Calculated properties

## Fe<sub>2</sub>Ni<sub>7</sub> in P-31m, #162
PBEsol results
longitudinal speed of sound in a polycrystal: 6.250 km/s
transverse speed of sound in a polycrystal: 3.332 km/s
elastic Debye temperature: 505.0 K

## IrAlO<sub>4</sub> in Cmmm, #65
MACE-MPA-0 (machine-learned potential) results
shear modulus (Hill average): 61.96 GPa
Young's modulus (Hill average): 166.1 GPa
Poisson's ratio (Hill average): 0.340
longitudinal speed of sound in a polycrystal: 5.760 km/s
transverse speed of sound in a polycrystal: 2.834 km/s
elastic Debye temperature: 437.4 K

## Al7P6As in Imm2, Mg substituting for Al (site 1 of 4), 1 in 14
BLYP results
remark: doubtful: the moment doesn't fit the electron count, so bands are partly filled on this k-mesh
net spin moment of the cell: 0.624 μB
largest spin moment on one atom: 0.115 μB

## Fr<sub>4</sub>ZnP<sub>2</sub> in R-3m, #166, neutral zinc vacancy, 28-atom cell
HSE06 results
net spin moment of the cell: 2 μB

## CdSn<sub>2</sub>O<sub>2</sub>Br<sub>2</sub> in C2/m, #12, two-dimensional crystal, 3 layers
LDA results
ionization potential: 5.98 eV

## Hf<sub>2</sub>TiPd<sub>4</sub>As<sub>4</sub> in Pm, #6
r2SCAN results
lattice constant a: 6.491 Å
lattice constant b: 3.861 Å
lattice constant c: 7.662 Å

## TiV<sub>2</sub>Ru (110) in F-43m, #216, 8.5 Å film
LDA results
density of states within about 0.2 eV of the Fermi level: 1.281 states/eV per atom

## V3S4 in P63/m, Sn substituting for V, 1 in 12
PBEsol results
substitution energy: 3.99 eV

## Mg<sub>4</sub>PdBi (001) in C2/c, #15, 7.9 Å film
HSE06 results
density of states within about 0.2 eV of the Fermi level: 0.318 states/eV per atom

## Ti4Ru5Ga in P4/mmm, (110) surface, 8.6 Å film
HSE12s results
remark: doubtful: it includes the strain energy of another functional's geometry
surface energy: 2.98 J/m²

## MgGa<sub>2</sub>GeN<sub>4</sub> in Amm2, #38
PET-OMAD-S (machine-learned potential) results
volume: 11.7 Å³ per atom

## Ba2As in Fm-3m, (110) surface, 13.6 Å film
r2SCAN+SOC results
work function: 2.42 eV

## LaTaN<sub>2</sub>O (010) in Pmc2<sub>1</sub>, #26, 11.3 Å film
r2SCAN results
electron affinity: 3.35 eV

## HfSTe in P21/m, N substituting for S, 1 in 8
rev-vdW-DF2 results
substitution energy: 0.34 eV

## MgTi<sub>5</sub>N<sub>6</sub> (010) in C2/m, #12, 13.4 Å film
PBEsol results
density of states within about 0.2 eV of the Fermi level: 0.362 states/eV per atom

## Cr2Rh3Pt4 in C2/m, (001) surface, 15.3 Å film
PBEsol results
remark: not the ground state
work function: 4.80 eV